Calculated properties

r²SCAN predicts that the (11-26) surface of Au3TiTa3O11 in R-3c has a surface energy of 1.04 J/m2.
r²SCAN gives the (0001) surface plane of PdCuGe in P-62m, no. 189 a surface energy of 1.00 J/m2.
r²SCAN, on the structure from HSE06 predicts that zincblende lanthanum mononitride has a high-frequency dielectric constant calculated with r2SCAN of 7.39.
r²SCAN predicts that Ca$_{2}$Th$_{4}$P$_{5}$ in P-3m1, no. 164 has a crystal density of 6.40 g/cm^3, a decomposition energy (negative if stable) of 20 meV atom⁻¹, a cohesive energy of 5.63 eV per atom and an electronic density of states at the Fermi level N(E$_{F}$) of 0.51 per eV per atom.
r²SCAN predicts that the (0001) surface of Sc5Ta2B12 in R-3m has a work function Φ of 4.03 eV.
r²SCAN gives Mg$_{3}$Al$_{13}$O$_{2}$ in P-3m1, no. 164 an incompressibility of 93 GPa.
HSE gives Cd$_{2}$GeAs$_{4}$ in Pnma, no. 62 a theoretical E$_{g}$^dir of 1.00 eV and a theoretical band gap in the presence of spin-orbit coupling of 0.74 eV.
isotropic Eliashberg theory in r²SCAN predicts that RaHg in Cmcm has a r2SCAN superconducting transition temperature from isotropic Eliashberg theory of 0.4 K.
r²SCAN gives the (001) surface plane of tribarium diantimonide in Fddd, no. 70 a surface energy of 0.32 J/m2.
r²SCAN gives HoCr$_{6}$Ge$_{4}$C in R-3m, no. 166 a volume per atom of 14.5 Å3/atom.
r²SCAN+U predicts that CsCuO$_{2}$ in Cmcm, no. 63 has a crystal density of 4.33 g/cm^3 and a decomposition energy (negative if stable) of -30 meV atom⁻¹.
r²SCAN predicts that Lu$_{2}$Sc$_{4}$SiS$_{5}$ in Cmcm, no. 63 has a photon-energy span of the hyperbolic band of 0.00 eV, a CIELAB chroma of 8, a CIELAB lightness of 64, a CIE a* of -3, a yellowness (b*) of 7 and a lowest principal plasma energy of 2.28 eV.
r²SCAN gives the (210) surface of Ta2MoO6 in P42/mnm (remark: may be polar) a surface energy of 1.52 J/m2.
r²SCAN predicts that the (112) surface plane of Mg$_{2}$RhPdIn$_{2}$ in P-4m2, no. 115 has a work function Φ of 4.08 eV.
the Bethe-Salpeter equation for an X-ray absorption spectrum (on r²SCAN's bands) gives F<sub>6</sub>NOSb in P1, no. 1 a X-ray absorption cross section at the first maximum of the oxygen K edge from the Bethe–Salpeter equation of 9.68 Mb.
r²SCAN gives SrCa(O$_{2}$)$_{2}$ in C2/m, no. 12 a crystal density of 4.09 g/cm^3, a decomposition energy (negative if stable) of 53 meV atom⁻¹ and a cohesive energy of 4.62 eV per atom.